Crystal  Space group  Case  Theory  Remark  Result
gas-phase dissociative ionization e⁻ + In(OMe)2 → In(OMe)⁺ + OCH3 + 2 e⁻  -  -  B2GP-PLYP-D3(BJ)//ωB97X-D3(BJ)  not checked against measurements  Eth (thermochemical, 0 K) 9.42 eV
slab model of the orthorhombic Pbcn HfO₂ (010) surface (free-standing, 5 cation layers)  -  indexed on a 4.9 × 5.7 × 5.2 Å cell, bare  r²SCAN+rVV10  not checked against measurements  average bond distance in metal layer 1 counting inward from the surface (mean of top and bottom) 2.037 Å; average bond distance in metal layer 2 counting inward from the surface (mean of top and bottom) 2.080 Å; average bond distance in metal layer 3 counting inward from the surface (mean of top and bottom) 2.081 Å
aqueous reaction with reactants HBr and GaCl₂(AsH₂)(H₂O) and products AsH₃ and GaBrCl₂(H₂O)  -  undissociated molecules at 1 mol/L in pure water, no explicit solvent  PBE0-D3(BJ)/SMD//B3LYP-D4  checked against only a few measurements  free-energy change ΔG from reactants to products at 25 °C -56.0 kJ mol⁻¹
gas-phase reaction Pt(dmamp)2 → Pt(dmamp) + dmamp  -  dmamp: 1-dimethylamino-2-methyl-2-propoxo  r²SCAN-D4//PBE0-D3(BJ)  not checked against measurements  bond dissociation enthalpy (BDE) at 298 K 488.5 kJ mol⁻¹
loss of one F atom from adsorbed SiHF₃ to the Ni/Si-terminated NiSi(111) surface, leaving SiHF₂* and F*  -  -  rev-vdW-DF2  this method missed its lab check  activation energy from the adsorbed reactant 0.84 eV; transition-state energy relative to the gas-phase reactant 0.60 eV
cubic Cu  Fm-3m, cubic  Rh_Cu defect, 108-site supercell  r²SCAN  -  partial charge on rhodium from Bader analysis -0.43 e; d_min(Rh-Cu) 2.56 Å; displacement of Rh from the ideal lattice site 0.00 Å; CN(Rh) 12; relaxation volume ΔV_rel 3.2 Å³; isotropic elastic dipole P_iso 3.2 eV
near-surface diffusion of atomic H into the Ir(111) slab  -  the most weakly bound atom of an adsorbed layer of 15.5 H atoms/nm² (9 per cell), with the others left on the surface, from its most stable site on the surface to that up to 2.15 Å deep  r²SCAN+rVV10 on rescaled rev-vdW-DF2 geometries  not checked against measurements; a lower route may have been missed  overall barrier height excluding zero-point energy 1.11 eV
amorphous mixed oxide of indium, gallium and zinc in the atomic proportions 1:3:2  -  O atom (bonded to 1 In and 3 Ga; to 3 Ga without the defect; 2.40 Å from the defect) at an O vacancy holding two H (charge +2; as one H on metal and a hydroxyl; the missing O was bonded to 2 In and 1 Ga; nearest metals Ga at 1.9 Å, In at 2.1 Å, In at 2.2 Å, Ga at 3.2 Å and Ga at 3.2 Å)  LAK on r²SCAN geometries  such values missed their lab check; a learned potential made the glass  nuclear quadrupole coupling constant C_Q of ¹⁷O 3.43 MHz
ScCl₃···Si₂H₆ precursor complex on the gas-phase silylation pathway to Sc(SiH₃)Cl₂ + SiH₃Cl  -  singlet  ωB97X-D3(BJ)  -  entropy relative to the separated reactants at 298 K and 1 bar -139.7 J/(mol K); length of the additional Sc-H bond between the two reactants 2.05 Å; Mayer bond index of the additional Sc–H bond joining the two reactants 0.25; net Hirshfeld charge on the first reactant moiety -0.17 e
clean GaN(11-20)  -  reaction AlCl3(g) → AlCl2* + Cl* (dissociative adsorption; AlCl2 goes to the N atom and Cl to the Ga atom) at two bonded surface atoms (bare Ga and bare N), 1.14 nm² cell  transition-state theory on r²SCAN+rVV10  this method missed its lab check on barriers  log_10 k(700 °C) for barrier crossing by the adsorbed reactant (k in s⁻¹) 4.6; log_10 k(900 °C) for barrier crossing by the adsorbed reactant (k in s⁻¹) 6.0; log_10 k(1100 °C) for barrier crossing by the adsorbed reactant (k in s⁻¹) 7.1
a shorted capacitor of polar (Pca21) Hf0.5Zr0.5O2 (001) between Ti-ended TiN(111) electrodes  -  8 cation planes thick, ordered alloy, rock-salt TiN strained to fit the film, abrupt single-domain model, polarization counted from cubic fluorite, with 1/2 F added for each outermost cation at its top interface, polarized away from the top interface  PBEsol on r²SCAN+rVV10 geometries  not checked against measurements; the reference film became distorted at an interface  shift in the top-electrode electron injection barrier, referenced to the stoichiometric interface -0.24 eV
polar o-HfO₂ with 3.12% of the cations replaced by Si  -  stress-free, one quasi-random Hf31SiO64 cell, uniform polarization reversal with the polar and spacer layers swapping roles  LDA  not checked against measurements  energy of the switched state referenced to the as-built state, dopants staying on the same sites 0.1 meV per formula unit; half the switched polarization along c 52.3 μC cm⁻²
wurtzite ZnO  P6₃mc, hexagonal  Znᵢ–S_O, charge +2  r²SCAN  such values missed their lab check, which had only other elements  defect-induced change in the 2p binding energy of one zinc atom 1.2 Å from the center of the defect (initial-state model, relative to the perfect crystal) 2.62 eV; Zn 2p binding-energy shift from the defect-free crystal in the initial-state approximation (average of 2 atoms 2.1 Å from the defect center) 2.07 eV; defect-induced change in the 2p binding energy of one zinc atom 2.7 Å from the center of the defect (initial-state model, relative to the perfect crystal) 1.44 eV; initial-state Zn 2p core-level binding-energy shift relative to the perfect crystal (single atom 3.0 Å from the defect center, lower value of the 2 inequivalent sites at that distance) 1.23 eV; initial-state Zn 2p core-level binding energy shift relative to the pristine crystal for an atom 3.0 Å from the defect center (higher value of 2 inequivalent site types at that distance) 1.62 eV; defect-induced change in the 2p binding energy of one zinc atom 3.2 Å from the center of the defect (initial-state model, relative to the perfect crystal) 1.22 eV
reaction PhEt* + O* → cyclo[C(CHCH3)CHCHCHCHCH]* + OH* on Mo(321)  -  PhEt: ethylbenzene  harmonic transition-state theory on RPBE//rev-vdW-DF2  -  log10 of the forward reaction rate per site in s⁻¹ at unit coverages and 200 °C 0.1; log10 of the forward reaction rate per site in s⁻¹ at unit coverages and 300 °C 2.3; log10 of the forward reaction rate per site in s⁻¹ at unit coverages and 400 °C 3.8; log10 of the reverse rate constant in s⁻¹ at 300 °C, per site at unit coverages 0.8
Si dangling bond (two Si and one O back bonds) near the interface of HfO₂ on Si(001) with a SiO₂ interlayer  -  0.6 Å into the Si from interface 1, the upper (001) face of Si against SiO2, total charge 0, reaction: Si-Cl + H2O → Si-OH + HCl  HSE06 + transition-state theory with a kT/h prefactor  one path at one site in one model; the bonds that change differ from those named; not checked against measurements  lg(kf/s⁻¹), ZPE-corrected, at 125 °C 8.5; lg(kf/s⁻¹), ZPE-corrected, at 400 °C 10.5; log10 k_−1 (k_−1 in s⁻¹, reverse step, ZPE-corrected) at 125 °C -26.8; log10 k_−1 (k_−1 in s⁻¹, reverse step, ZPE-corrected) at 400 °C -10.4
carbon at the coincidence-lattice interface of copper (111) with the tantalum-terminated (0001) face of WC-type TaN  -  most stable interstitial site, one solute atom per 0.66 nm², matched at 4:3 surface cells, rotated by 30°, TaN strained by -0.6% and -0.6%  r²SCAN  not checked against measurements; an idealized interface, with no sites tried inside the TaN; the two sides sheared, so it depends on the coverage  segregation energy relative to an interstitial site in bulk Cu (negative = favorable segregation) -2.02 eV